DFT results

- tetragonal Na$_{2}$AgAsS$_{4}$ (I$\bar{4}$): hybrid DFT (HSE06) atomic volume 23 Å^3/atom
- trigonal CoNi$_{2}$In$_{3}$ (P$\bar{3}$m1): rVV10 ΔE$_{f}$ 0.0 eV atom⁻¹
- hexagonal Hf$_{2}$Rh$_{2}$GaAl (P$\bar{6}$m2): MACE-MPA-0 (machine-learned potential) atomic volume 17 Å^3/atom
- monoclinic Ca$_{3}$MgZn$_{2}$N$_{2}$Sb$_{2}$ (Pm): hybrid DFT (HSE06) calculated smallest direct gap 0.809 eV
- tetragonal CHN (I4mm), pressure: 4 GPa: PET-OMAD-S+D3(BJ) (machine-learned potential) atomic volume 10 Å^3/atom
- rhombohedral CB$_{4}$Cl$_{6}$O (R3m), +4.5% shear, axes [11$\bar{2}$0] and [0001]: HSE06+D3 average nearest-neighbor distance ⟨d$_{NN}$⟩ 1.613 Å, shortest C nearest-neighbour distance 1.132 Å, maximum first-shell C–neighbour separation r$_{max}$ 1.132 Å
- tetragonal Cd$_{4}$HgSeTe$_{4}$ (I4mm): DFT (r2SCAN) ΔE$_{f}$ -0.4 eV atom⁻¹
- triclinic C$_{34}$H$_{44}$ (P$\bar{1}$), pressure: 1.5 GPa: evGW0@r2SCAN calculated smallest direct gap 3.318 eV
- hexagonal platinum silicide (P6$_{3}$/mmc), with the lattice vectors of PtGe: LAK calculated E$_{g}$ 0.0 eV; vs experiment: unstrained PtSi (B31, Pnma): band gap = 0 eV (a metal, no gap)
- C14H8S2 (P21/c): r2SCAN+D3(BJ) (remark: doubtful: two programs disagree under rVV10) electron band mass 2.32 m_0
- TaAs (I41md), +2% uniaxial strain along [100], other dimensions held: hybrid DFT (HSE06) calculated E$_{g}$ 0.0 eV
- cubic AlSe$_{2}$ (Pa$\bar{3}$): OFR2 (remark: doubtful: it includes the strain energy of another functional's geometry) total energy with respect to the P1 structure 107.6 meV/atom